Calculated properties

crystal; symmetry; case; theory; farthest excursion of the struck atom (after a recoil of 35.7 eV) [Å]; farthest excursion of the struck atom (after a recoil of 42.8 eV) [Å]; farthest excursion of the struck atom (after a recoil of 51.4 eV) [Å]; farthest excursion of the struck atom (after a recoil of 61.6 eV) [Å]; farthest excursion of the struck atom (after a recoil of 74 eV) [Å]; farthest excursion of the struck atom (after a recoil of 81 eV) [Å]
aluminum nitride; No. 186; Al recoil, WZ, PKA coordinated by 4 N, 192 atoms, 0 K, [-0.73 1 -0.27 -0.28] recoil, 43° to a PKA→bonded neighbor vector, impact parameter b = 1.0 Å for N 3.5 Å downrange; r²SCAN molecular dynamics; 2.61; 2.76; 2.91; 3.11; 3.87; 3.96